orthorhombic Hf2N5NbTaZr (#44) | r²SCAN (remark: doubtful: it includes the strain energy of another functional's geometry) | energy of mixing from ZrHf2Nb2N5 and ZrHf2Ta2N5 in the Imm2 structure: -1.676 meV/atom